Computed values

PBEsol run on zincblende AlSb, vacant Sb lattice site, q = +3 (remark: its small supercell probably lowers the symmetry; a lower structure may have been missed; this charge state may not be the stable one) finished: vacancy–Al distance (4 nearest Al atoms) = 3.28 angstrom
HSE06 on r2SCAN geometries run on In-Zn-O in the amorphous phase (In:Zn at. ratio 1:3), H atom (of a hydroxyl; nearest O at 1.003 and 1.65 Å; its O has Zn at 2.03 Å (which has 4 O), Zn at 2.04 Å (4 O), Zn at 2.09 Å (4 O)) at interstitial H (charge +1; as a hydroxyl; nearest metals Zn at 2.3 Å, Zn at 2.4 Å, Zn at 2.4 Å, Zn at 2.6 Å and Zn at 2.6 Å) (remark: such values missed their lab check, which had only other elements; a learned potential made the glass) finished: ²H QCC (C_Q) = 0.184 MHz, EFG tensor asymmetry = 0.02
r2SCAN ΔSCF on r2SCAN+rVV10 geometries run on pristine p(2×2)-reconstructed Si(100) with buckled dimers, O atom (bonded to C, and to Si of the surface) of intact adsorbed EtCOOH, surface coverage 0.85 nm⁻² finished: O 1s binding energy (referenced to the vacuum level of the adsorbate-free surface, calibrated to one measured line) = 536.13 eV
r2SCAN run on AlNi (No. 221), free-standing (110) slab, 0.61 nm thick,, 3 atomic planes, ordered array of 8.6 H adatoms per nm² on the upper surface finished: relaxed d_1,2 (top layer = 1) = 2.006 angstrom, relaxed d_2,3 (top layer = 1) = 2.025 angstrom